OFR2 predicts that In2AsSb2P5 (space group I-4m2) has an electronic DOS in a window of about ±0.2 eV centered on the Fermi energy of 0.349 states/eV per atom.